Calculated properties

We ran HSE06 + Boltzmann transport with a constant mean free path on Ca3Ag2Al7 (R-3m, rhombohedral) (relaxed using the r2SCAN functional) (remark: the same calculation in r2SCAN missed its lab check; the mean Hall coefficient's sign depends on the scattering that is assumed) and found that its ordinary RH at 295 K (H ∥ a, low-field limit, negative if electron-like) is -0.388 ×10⁻¹⁰ m³/C, its ordinary Hall coefficient R0 in the low-field limit (T = 295 K, H ∥ c, negative for electrons) is 1.22 ×10⁻¹⁰ m³/C and its direction-averaged ordinary low-field Hall coefficient RH at 295 K (negative for electrons) is 0.149 ×10⁻¹⁰ m³/C.
When LaIr5 (P6/mmm) (r2SCAN structure) is calculated with LAK + Boltzmann transport with a constant relaxation time (remark: the same calculation in r2SCAN missed its lab check on Hall coefficients for a constant mean free path), the ordinary RH at 295 K (H ∥ a, low-field limit, negative if electron-like) is 2.04 ×10⁻¹⁰ m³/C, the ordinary Hall coefficient R0 in the low-field limit (T = 295 K, H ∥ c, negative for electrons) is 3.45 ×10⁻¹⁰ m³/C and the direction-averaged ordinary low-field Hall coefficient RH at 295 K (negative for electrons) is 2.51 ×10⁻¹⁰ m³/C.
We ran r2SCAN + Boltzmann transport with electron-phonon scattering on CrB-type NbB (Cmcm) (axes c < a < b) (remark: this method missed its lab check on Hall coefficients for a constant mean free path) and found that its ordinary RH at 295 K (H ∥ a, low-field limit, negative if electron-like) is -4.96 ×10⁻¹⁰ m³/C, its ordinary low-field Hall coefficient RH for B ∥ b at 295 K (negative for electrons) is -2.93 ×10⁻¹⁰ m³/C, its ordinary Hall coefficient R0 in the low-field limit (T = 295 K, H ∥ c, negative for electrons) is -7.60 ×10⁻¹⁰ m³/C, its direction-averaged ordinary low-field Hall coefficient RH at 295 K (negative for electrons) is -5.16 ×10⁻¹⁰ m³/C and its lattice-scattering-limited Hall mobility at 295 K based on averages over directions is 55 cm2/V·s.
When Mo2GaC MAX phase (P63/mmc, hexagonal) (relaxed using the r2SCAN functional) is calculated with r2SCAN + SOC + Boltzmann transport with a constant relaxation time (remark: the same calculation in r2SCAN missed its lab check on Hall coefficients for a constant mean free path; the mean Hall coefficient's sign depends on the scattering that is assumed; so anisotropic that a polycrystal's value can lie far from the mean), the ordinary RH at 295 K (H ∥ a, low-field limit, negative if electron-like) is -0.449 ×10⁻¹⁰ m³/C, the ordinary Hall coefficient R0 in the low-field limit (T = 295 K, H ∥ c, negative for electrons) is 0.702 ×10⁻¹⁰ m³/C and the direction-averaged ordinary low-field Hall coefficient RH at 295 K (negative for electrons) is -0.065 ×10⁻¹⁰ m³/C.
We ran HSE06 + Boltzmann transport with a constant relaxation time on SrNi12B6 (R-3m, rhombohedral) (relaxed using the r2SCAN functional) (remark: the same calculation in r2SCAN missed its lab check on Hall coefficients for a constant mean free path) and found that its ordinary RH at 295 K (H ∥ a, low-field limit, negative if electron-like) is -1.16 ×10⁻¹⁰ m³/C, its ordinary Hall coefficient R0 in the low-field limit (T = 295 K, H ∥ c, negative for electrons) is -2.38 ×10⁻¹⁰ m³/C and its direction-averaged ordinary low-field Hall coefficient RH at 295 K (negative for electrons) is -1.57 ×10⁻¹⁰ m³/C.
We ran PBEsol + Boltzmann transport with a constant relaxation time on BaIrP (P213) (r2SCAN structure) (remark: the same calculation in r2SCAN missed its lab check on Hall coefficients for a constant mean free path) and found that its ordinary low-field Hall coefficient RH at 295 K (negative for electrons) is 12.9 ×10⁻¹⁰ m³/C.
When SrCu (P63/mmc, hexagonal) (relaxed using the r2SCAN functional) is calculated with LAK + Boltzmann transport with a constant mean free path (remark: the same calculation in r2SCAN missed its lab check; without dispersion, so weakly bound layers or chains may lie too far apart), the ordinary RH at 295 K (H ∥ a, low-field limit, negative if electron-like) is -4.53 ×10⁻¹⁰ m³/C, the ordinary Hall coefficient R0 in the low-field limit (T = 295 K, H ∥ c, negative for electrons) is 4.09 ×10⁻¹⁰ m³/C and the direction-averaged ordinary low-field Hall coefficient RH at 295 K (negative for electrons) is -1.66 ×10⁻¹⁰ m³/C.
We ran LAK + Boltzmann transport with a constant mean free path on LaPdP (P63/mmc, hexagonal) (relaxed using the r2SCAN functional) (remark: the same calculation in r2SCAN missed its lab check; the mean Hall coefficient's sign depends on the scattering that is assumed; so anisotropic that a polycrystal's value can lie far from the mean) and found that its ordinary RH at 295 K (H ∥ a, low-field limit, negative if electron-like) is -17.2 ×10⁻¹⁰ m³/C, its ordinary Hall coefficient R0 in the low-field limit (T = 295 K, H ∥ c, negative for electrons) is -3.13 ×10⁻¹⁰ m³/C and its direction-averaged ordinary low-field Hall coefficient RH at 295 K (negative for electrons) is -12.5 ×10⁻¹⁰ m³/C.
When ZrTiAs (I4/mmm, tetragonal) (relaxed using the r2SCAN functional) is calculated with r2SCAN + Boltzmann transport with a constant relaxation time (remark: this method missed its lab check on Hall coefficients for a constant mean free path; so anisotropic that a polycrystal's value can lie far from the mean), the ordinary RH at 295 K (H ∥ a, low-field limit, negative if electron-like) is 18.2 ×10⁻¹⁰ m³/C, the ordinary Hall coefficient R0 in the low-field limit (T = 295 K, H ∥ c, negative for electrons) is 1.35 ×10⁻¹⁰ m³/C and the direction-averaged ordinary low-field Hall coefficient RH at 295 K (negative for electrons) is 12.6 ×10⁻¹⁰ m³/C.
We ran HSE06 + Boltzmann transport with a constant mean free path on Ti2Sn3 (Cmce, orthorhombic) (r²SCAN meta-GGA geometry, axes labelled b, c, a from longest to shortest) (remark: the same calculation in r2SCAN missed its lab check; the mean Hall coefficient's sign depends on the scattering that is assumed; so anisotropic that a polycrystal's value can lie far from the mean) and found that its ordinary RH at 295 K (H ∥ a, low-field limit, negative if electron-like) is 9.12 ×10⁻¹⁰ m³/C, its ordinary low-field Hall coefficient RH for B ∥ b at 295 K (negative for electrons) is 5.31 ×10⁻¹⁰ m³/C, its ordinary Hall coefficient R0 in the low-field limit (T = 295 K, H ∥ c, negative for electrons) is -1.65 ×10⁻¹⁰ m³/C and its direction-averaged ordinary low-field Hall coefficient RH at 295 K (negative for electrons) is 4.26 ×10⁻¹⁰ m³/C.
When h-zirconium ruthenium phosphide (relaxed using the r2SCAN functional) is calculated with PBEsol + Boltzmann transport with a constant mean free path (remark: the same calculation in r2SCAN missed its lab check; a component's sign depends on the scattering that is assumed; so anisotropic that a polycrystal's value can lie far from the mean), the ordinary RH at 295 K (H ∥ a, low-field limit, negative if electron-like) is 0.649 ×10⁻¹⁰ m³/C, the ordinary Hall coefficient R0 in the low-field limit (T = 295 K, H ∥ c, negative for electrons) is 21.7 ×10⁻¹⁰ m³/C and the direction-averaged ordinary low-field Hall coefficient RH at 295 K (negative for electrons) is 7.68 ×10⁻¹⁰ m³/C.
When LaZn2Al2 (I4/mmm, tetragonal) (relaxed using the r2SCAN functional) is calculated with HSE06 + Boltzmann transport with a constant relaxation time (remark: the same calculation in r2SCAN missed its lab check on Hall coefficients for a constant mean free path; a component's sign depends on the scattering that is assumed), the ordinary RH at 295 K (H ∥ a, low-field limit, negative if electron-like) is 4.77 ×10⁻¹⁰ m³/C, the ordinary Hall coefficient R0 in the low-field limit (T = 295 K, H ∥ c, negative for electrons) is 0.041 ×10⁻¹⁰ m³/C and the direction-averaged ordinary low-field Hall coefficient RH at 295 K (negative for electrons) is 3.20 ×10⁻¹⁰ m³/C.
When La3B2N4 (Immm, orthorhombic) (relaxed using the r2SCAN functional, a the shortest axis and c the longest) is calculated with HSE06 + Boltzmann transport with a constant mean free path (remark: the same calculation in r2SCAN missed its lab check; a component's sign depends on the scattering that is assumed; so anisotropic that a polycrystal's value can lie far from the mean), the ordinary RH at 295 K (H ∥ a, low-field limit, negative if electron-like) is -24.4 ×10⁻¹⁰ m³/C, the ordinary low-field Hall coefficient RH for B ∥ b at 295 K (negative for electrons) is 7.32 ×10⁻¹⁰ m³/C, the ordinary Hall coefficient R0 in the low-field limit (T = 295 K, H ∥ c, negative for electrons) is 3.72 ×10⁻¹⁰ m³/C and the direction-averaged ordinary low-field Hall coefficient RH at 295 K (negative for electrons) is -4.46 ×10⁻¹⁰ m³/C.
When Rh5Ga2As (Pbam) (r2SCAN structure, axes c < a < b) is calculated with r2SCAN + SOC + Boltzmann transport with a constant mean free path (remark: the same calculation in r2SCAN missed its lab check), the ordinary RH at 295 K (H ∥ a, low-field limit, negative if electron-like) is 0.565 ×10⁻¹⁰ m³/C, the ordinary low-field Hall coefficient RH for B ∥ b at 295 K (negative for electrons) is 0.604 ×10⁻¹⁰ m³/C, the ordinary Hall coefficient R0 in the low-field limit (T = 295 K, H ∥ c, negative for electrons) is 1.18 ×10⁻¹⁰ m³/C and the direction-averaged ordinary low-field Hall coefficient RH at 295 K (negative for electrons) is 0.784 ×10⁻¹⁰ m³/C.
We ran r2SCAN + SOC + Boltzmann transport with a constant relaxation time on L12 TiPd3 (relaxed using the r2SCAN functional) (remark: the same calculation in r2SCAN missed its lab check on Hall coefficients for a constant mean free path; the mean Hall coefficient's sign depends on the scattering that is assumed) and found that its ordinary low-field Hall coefficient RH at 295 K (negative for electrons) is 15.7 ×10⁻¹⁰ m³/C.
When Mg2Ni3Si Laves phase (relaxed using the r2SCAN functional) is calculated with r2SCAN + Boltzmann transport with a constant relaxation time (remark: this method missed its lab check on Hall coefficients for a constant mean free path; a component's sign depends on the scattering that is assumed; so anisotropic that a polycrystal's value can lie far from the mean), the ordinary RH at 295 K (H ∥ a, low-field limit, negative if electron-like) is -1.19 ×10⁻¹⁰ m³/C, the ordinary Hall coefficient R0 in the low-field limit (T = 295 K, H ∥ c, negative for electrons) is 2.31 ×10⁻¹⁰ m³/C and the direction-averaged ordinary low-field Hall coefficient RH at 295 K (negative for electrons) is -0.028 ×10⁻¹⁰ m³/C.